{"compound": "Si(100)-2×1 fully covered by Cl-Si-Si-Cl dimers", "system": "one impact of a neutral 5 eV H atom, normal incidence, aimed 0.1 Å from the highest Si atom, on a line passing 0.75 Å from an Cl 1.9 Å above the top and 0.10 Å from an Si at the top, slab at 0 K, at the moment of greatest force on the projectile", "method": "PBEsol on r2SCAN geometries", "remark": "not checked against measurements; one trajectory, not a mean", "potential energy relative to the slab at rest and the projectile at infinity [eV]": 3.56}